Computed values

When Si: the Si(001) surface with 1 Cl, 1 Ge and 3 H added, structure 4adf0e is calculated with r2SCAN meta-GGA, the energy change from the start is -4.41 eV.